The (101) surface of Zr2Rh [I4/mcm] (8.4 Å film) was studied in WC (remark: doubtful: it includes the strain energy of another functional's geometry), where its surface energy σ equals 2.06 J/m^2.

Co2GeSi(1 0 0) [P21, no. 4] (13.4 Å film) was studied in DFT-PBEsol, where its surface energy σ equals 1.77 J/m^2.

The (001) surface of Pd3Ni [C2/c] (6.6 Å film) was studied in DFT (r2SCAN) (remark: doubtful: it includes the strain energy of another functional's geometry), where its surface energy σ equals 1.54 J/m^2.

The (010) surface of GaAlN2 [Cm] (6.3 Å film) was studied in PET-OMAD-S (machine-learned potential), where its surface energy σ equals 2.06 J/m^2.

The (1 0 0) surface plane of zhangpeishanite (BaFCl) (11.1 Å film) was studied in DFT-PBE, where its surface energy σ equals 0.39 J/m^2.

The (001) surface of MnP-type PtGe [Pnma] (6.1 Å film) was studied in DFT-PBE, where its surface energy σ equals 1.03 J/m^2.

HfTa2NbO8(0 1 0) [Imm2, no. 44] (10.5 Å film) was studied in DFT-PBE, where its surface energy σ equals 0.79 J/m^2.

MnP-type nickel monogermanide(0 1 0) (3.4 Å film) was studied in PET-OMat-S (machine-learned potential), where its surface energy σ equals 1.09 J/m^2.